Calculated properties

Task: estimate the DFT-HSE06 result for AlB₂N₃ in #8 (biaxially strained by -1% in the (001) plane).
Answer: calculated bandgap energy 4.02 eV

Task: estimate the PBEsol+U result for Ce₃Ni₂O₆ in #139.
Answer: calculated bandgap energy 0.00 eV

Task: estimate the SCAN result for Mg₂TiTaN₄ in #10.
Answer: calculated bandgap energy 0.00 eV

Task: estimate the DFT-PBEsol result for Mn₄Fe₂GeSi in #115 (P = 16 GPa).
Answer: calculated bandgap energy 0.00 eV

Q: What does DD-RSH-CAM give for PbCd₂ZnSe₄ in #6 (biaxially strained by +1.2% in the (001) plane)?
A: The calculated bandgap energy is 1.42 eV.

Q: What does DFT-PBEsol give for LaPd₂Sn₂ in #12?
A: The calculated bandgap energy is 0.00 eV.

Q: What does HSE12+SOC give for LaPdZnGa₂ in #119?
A: The calculated bandgap energy is 0.00 eV.

Task: estimate the rVV10 result for NiSe2 in P-3m1 (-1.2% biaxial strain in the (0001) plane).
Answer: calculated bandgap energy 0.00 eV

Task: estimate the DFT-PBEsol result for Cd3HgZn2Te3Se3 in Cm.
Answer: calculated bandgap energy 0.20 eV

Task: estimate the rVV10 result for ordered Ga₀.₈₇₅Al₀.₁₂₅Te in #156 (same cell size and shape as Ga₇AlSe₈).
Answer: calculated bandgap energy 0.00 eV

Q: What does DFT-HSE06 give for Sn₂Hg₂ZnS₅ in #160?
A: The calculated bandgap energy is 0.86 eV.

Task: estimate the DSH result for Ba₄As₂HBr in #166 (biaxially strained by +1.5% in the (0001) plane).
Answer: calculated bandgap energy 2.59 eV

Q: What does DFT-PBEsol give for CaOsRuO₆ in #149 (remark: doubtful: the gap is so narrow that the bands may be crossed or inverted)?
A: The calculated bandgap energy is 0.10 eV.

Task: estimate the WC result for TaNbV₂C₃ in #160.
Answer: calculated bandgap energy 0.00 eV

Task: estimate the DFT-HSE06 result for Pt4P3N5 in R3.
Answer: calculated bandgap energy 1.05 eV

Q: What does HSE03 give for RhPdNi₂Ge₂ in #99?
A: The calculated bandgap energy is 0.00 eV.